First-principles data

GGA-PBEsol run on monoclinic Al8P3As5 (Pm), neutral As vacancy (site 2 of 5), 32 atoms per supercell finished: calculated widest gap in the density of states around E_F = 0.275 eV, calculated occupied-unoccupied gap = 0.000 eV
PBE0@PBE run on hexagonal MoSeTe (P6_3mc) finished: calculated E_g^dir = 2.505 eV